Computed values

compound	system	method	remark	result
oxygen vacancy with incorporated fluorine near the interface between amorphous SiO2 and the amorphous InGaZnO4 beneath it	1.3 Å into the amorphous InGaZnO4 from interface 1	HISS	one site in one model; a lower structure may be missing; not checked against measurements	fluorine binding energy (positive when bound, relative to the free atom) for EF at the top of the valence band of amorphous InGaZnO4 2.11 eV; fluorine binding energy (positive when bound, relative to the free atom) for a midgap Fermi level in amorphous InGaZnO4 3.89 eV
oxygen vacancy with incorporated fluorine near the interface between amorphous Al2O3 and the amorphous In3GaZn2O8 beneath it	5.2 Å into the amorphous Al2O3 from interface 1	HISS	one site in one model; not checked against measurements	energy released on binding a free F atom, with the defect in charge state +1 both before and after 7.43 eV
O vacancy with added F near the interface of amorphous HfO2 on monolayer MoS2	1.1 Å into the amorphous HfO2 from interface 1	HISS	one site in one model; the defect moves or rebonds away from this site; a lower structure may be missing; not checked against measurements	binding energy (positive if bound) relative to a free F atom (Fermi level at the VBM of monolayer MoS2) 3.07 eV; binding energy (positive if bound) relative to a free F atom (Fermi level at mid-gap of monolayer MoS2) 4.14 eV; binding energy (positive if bound) relative to a free F atom (Fermi level at the CBM of monolayer MoS2) 5.22 eV
oxygen vacancy with incorporated fluorine near the interface between amorphous Al2O3 and the amorphous InGaZn4O7 beneath it	0.7 Å into the amorphous Al2O3 from interface 1	HISS	one site in one model; includes a wider rearrangement of the stack; not checked against measurements	energy released on binding a free F atom, with the defect in charge state +1 both before and after 7.02 eV
oxygen vacancy with incorporated fluorine near the interface between amorphous HfO2 and the amorphous InGaZn4O7 beneath it	0.6 Å into the amorphous InGaZn4O7 from interface 1	HSE	one site in one model; not checked against measurements	energy released on binding a free F atom, with the defect in charge state +1 both before and after 6.10 eV
an O vacancy with added F near the interface of amorphous Al2O3 on amorphous InGaZnO4	5.1 Å into the amorphous Al2O3 from interface 1	HSE	one site in one model; a nearby site is lower; a lower state of another sort isn't counted; a lower structure may be missing; not checked against measurements	fluorine binding energy (positive when bound, relative to the free atom) for EF at the top of the valence band of amorphous InGaZnO4 3.52 eV; fluorine binding energy (positive when bound, relative to the free atom) for a midgap Fermi level in amorphous InGaZnO4 4.83 eV; E_bind of F (isolated-atom reference, positive = stable against loss of the atom), EF at the amorphous InGaZnO4 CBM 6.14 eV
an As dangling bond (backed by one As, one Ga and one In) with added F near the interface of Al2O3 on As-terminated In0.5Ga0.5As(001)	0.9 Å into the In0.5Ga0.5As from interface 1, the upper As-terminated (001) face of In0.5Ga0.5As against Al2O3	HSE	one site in one model; the site was built around H, so may be tight; a lower structure may be missing; the passivant doesn't stay bonded at the defect; the defect moves or rebonds away from this site; not checked against measurements	energy released on binding a free F atom, with the defect in charge state -1 both before and after 5.11 eV; binding energy relative to an isolated F atom with the Fermi level at midgap of In0.5Ga0.5As (positive = bound) 5.11 eV; BE w.r.t. free F atom (positive = bound, EF at In0.5Ga0.5As CB edge) 5.28 eV
N vacancy with added F near the interface of SiO2 on the polar faces of GaN	1.3 Å into the GaN from interface 1, the Ga face, (0001), of GaN against SiO2	HISS	one site in one model; the defect moves or rebonds away from this site; includes a wider rearrangement of the stack; its rebonding leaves an atom further out short of a bond; its depth differs with its charge; not checked against measurements	energy released on binding a free F atom, with the defect in charge state +2 both before and after 4.54 eV; Eb vs. free F atom (EF = EV of GaN, positive when bound) 2.11 eV; binding energy relative to an isolated F atom with the Fermi level at midgap of GaN (positive = bound) 4.14 eV